Compound, Symmetry, Method, Result
WNbC, R3m, DFT (PBEsol), ab-plane ρ × λ 7.989 10⁻¹⁶ Ω m²; out-of-plane (c-axis) ρλ product 8.263 10⁻¹⁶ Ω m²
ZrCd, P4/nmm, DFT (PBE), ab-plane ρ × λ 11.59 10⁻¹⁶ Ω m²; out-of-plane (c-axis) ρλ product 16.35 10⁻¹⁶ Ω m²
PtCu2Al, R-3m, DFT (PBE), ab-plane ρ × λ 6.988 10⁻¹⁶ Ω m²; out-of-plane (c-axis) ρλ product 19.03 10⁻¹⁶ Ω m²
Hf2TaC3, I4/mmm, DFT (PBE), ab-plane ρ × λ 13.60 10⁻¹⁶ Ω m²; out-of-plane (c-axis) ρλ product 12.48 10⁻¹⁶ Ω m²; VRH Poisson's ratio 0.195; polycrystalline P-wave velocity 6.415 km s⁻¹; transverse wave speed cT in a polycrystalline solid 3.950 km s⁻¹; θD from elastic constants 566.1 K